substrate-free ZrO$_2$ film 6 cation layers thick, cut parallel to the (101) plane of the tetragonal P42/nmc crystal, indexed on a 3.6 × 3.6 × 5.2 Å cell, with 2 H2O taken up on each face, doped with 2 Al for Zr and 1 O vacancy per 45 Å² cell, dopants in the second cation layer / r2SCAN on r2SCAN+rVV10 geometries (remark: not checked against measurements; includes a lasting rearrangement of the host; sensitive to the arrangement of H) / change in the vacuum level difference across the slab relative to the undoped slab (surface closer to the dopants minus surface farther away): -0.97 eV
substrate-free Hf$_{0.5}$Zr$_{0.5}$O$_2$ film 6 cation layers thick, cut parallel to the (101) plane of the tetragonal P42/nmc crystal, indexed on a 3.6 × 3.6 × 5.2 Å cell, Hf and Zr in alternate planes, with 2 H2O taken up on each face, doped with 1 La for Hf and 1 interstitial H per 45 Å² cell, dopants in the outermost cation layer at the face with the higher vacuum level before doping / PBEsol on r2SCAN+rVV10 geometries (remark: not checked against measurements; sensitive to the arrangement of H) / doping-induced change in the work function difference between faces (initially higher vacuum-level face minus initially lower): -0.82 eV